MoIrSe₂Te₂ (No. 10)
functional: DFT (LDA)
density of states within about 0.2 eV of the Fermi level: 0.561 states/eV per atom
spin polarisation near the Fermi level: 18.65 %
largest spin moment on one atom: 0.418 μB

GeSi₂C₂Sn (No. 156)
functional: DFT-PBEsol
lattice constant a: 3.489 Å
lattice constant c: 8.763 Å
density: 4.880 g/cm³
mean distance to the nearest neighbour: 1.995 Å

GeBi₂Sb₂Te₇ (No. 156), -3% biaxial strain parallel to (0001)
functional: DFT (LDA)
energy relative to the unstrained cell: 14.47 meV/atom
mean in-plane stress, positive in tension: -2.561 GPa

nickel indium phosphide (Ni₂₁In₂P₆) (No. 225)
functional: DFT-PBE
largest spin moment on one atom: 0.000 μB

BaZrTe3 (P63/mmc)
functional: DFT-PBEsol
remark: doubtful: it includes the strain energy of another functional's geometry
formation energy: -1.16 eV/atom

WMoSe₂Te₂ (No. 6), under +5.4% shear between [100] and [010]
functional: PBE+D3(BJ)
mean distance to the nearest neighbour: 2.605 Å
shortest distance from Mo to its first shell of neighbours: 2.512 Å
longest distance from Mo to its first shell of neighbours: 2.920 Å

ZnHfP2 (R3m), at 1 GPa
functional: DFT-PBE
calculated band gap: 0.52 eV

Si₅CGe₄ (No. 44), +0.5% biaxial strain parallel to (001)
functional: DFT-PBEsol
calculated band gap: 0.00 eV

W3MoS8 (Imm2), -3% biaxial strain in the (010) plane
functional: PET-MAD-S 1.6+D3(BJ) (machine-learned potential)
volume: 17.0 Å³/atom

intermetallic Ag₅AuIn₂ (No. 21)
functional: DFT-PBEsol
lattice constant a: 5.812 Å
lattice constant b: 8.373 Å
lattice constant c: 5.830 Å
density: 11.31 g/cm³
mean distance to the nearest neighbour: 2.906 Å
shortest distance from Ag to its first shell of neighbours: 2.906 Å

intermetallic Au₂AlSn (No. 187), -2.25% strain along the [0001] axis, no transverse cell relaxation
functional: revPBE
density of states within about 0.2 eV of the Fermi level: 0.292 states/eV per atom
mean Fermi velocity: 10.71 10⁵ m/s
energy relative to the unstrained cell: 4.215 meV/atom
uniaxial stress, positive in tension: -3.317 GPa

Cs₂OsCl₃Br₃ (No. 42)
functional: MACE-MPA-0 (machine-learned potential)
formation energy: -1.23 eV/atom